DFT results

PET-OMAD-S (machine-learned potential) predicts that In incorporated on the Ga sublattice (InGa) in spinel CdGa2O4 (1 in 8) has a substitution energy of 0.88 eV.
PBEsol predicts that a two-dimensional (2D) nanosheet of ordered WTe1.5S0.5 has a formation energy of -0.27 eV/atom.
PBE predicts that substitutional Hg on the Sc site (6-fold site) in ScGaO3 [Cm, monoclinic] (1/6 substitution) has a substitution energy of 8.99 eV.
PBE gives La4As3N [Pm-3m] (remark: doubtful) a shear modulus (Hill average) of 43.12 GPa, a Young's modulus (Hill average) of 107.6 GPa, a Poisson's ratio (Hill average) of 0.247, a longitudinal speed of sound in a polycrystal of 4.613 km/s, a transverse speed of sound in a polycrystal of 2.674 km/s and an elastic Debye temperature of 293.3 K.